Crystal  Symmetry  Theory  Result
C7H13Cl3HgN2  Cc  r2SCAN+rVV10  n-type DOS effective mass 2.3 m₀; conduction band effective density of states Nc at 300 K 8.9e+19 per cm³; energy separation between the two lowest conduction bands 0.30 eV; hole effective mass 6.8 m₀; effective hole mass for density of states calculations 7.2 m₀; valence-band effective DOS at 300 K 4.9e+20 per cm³
C₅H₁₆NO₅P  P-1  r2SCAN  r2SCAN gap without SOC 5.99 eV